ZrVO<sub>4</sub> (P-4m2) was studied in vdW-DF-cx, where its volume per atom equals 10.2 Å³ per atom.

Li<sub>3</sub>AuCl<sub>4</sub> (I4/mmm) was studied in r2SCAN (remark: doubtful: it includes the strain energy of another functional's geometry), where its formation energy equals -1.51 eV per atom.